With HSE06, we obtain for Y on Hf's site next to interstitial H in HfO2 (space group Pca21) (charge +1, spin 1/2, about C1 symmetry, nucleus: Hf with 7 O at 2.03 to 2.31 Å, 4.53 Å from the atom with the most spin) (remark: the electron may be partly the host's own; the isotropic part lacks core polarization) a principal component of A(¹⁷⁷Hf) with the smallest absolute value of -0.29 MHz, a ¹⁷⁷Hf principal hyperfine coupling constant (middle by magnitude) of -0.46 MHz and a ¹⁷⁷Hf A-tensor eigenvalue of largest magnitude of 6.55 MHz.

Calculations on sulfur substituting for oxygen (S_O) in ordered Hf₀.₅Zr₀.₅O₂ (space group Pc) (polar orthorhombic phase, Hf and Zr in alternate (001) planes, charge -1, spin 1/2, on the O site with 1 Hf and 2 Zr at a mean 2.11 Å, about C1 symmetry, nucleus: Hf with 7 O at 2.06 to 2.24 Å, 3.29 Å from the atom with the most spin) with HSE06 (remark: hardly checked against measurements for such a metal; the isotropic part lacks core polarization) yield a principal component of A(¹⁷⁷Hf) with the smallest absolute value of 14.2 MHz, a ¹⁷⁷Hf principal hyperfine coupling constant (middle by magnitude) of 16.6 MHz and a ¹⁷⁷Hf A-tensor eigenvalue of largest magnitude of 16.9 MHz.

Calculations on F on O's site next to P on Si's site in HfSiO4 (space group I41/amd) (charge +1, spin 1/2, about Cs symmetry, nucleus: Hf with 7 O at 2.09 to 2.26 Å and 1 F at 2.22 Å, 3.52 Å from the atom with the most spin) with HSE06 (remark: this charge is never the stable one; the isotropic part lacks core polarization) yield a principal component of A(¹⁷⁷Hf) with the smallest absolute value of 14.6 MHz, a ¹⁷⁷Hf principal hyperfine coupling constant (middle by magnitude) of 14.7 MHz and a ¹⁷⁷Hf A-tensor eigenvalue of largest magnitude of 19.5 MHz.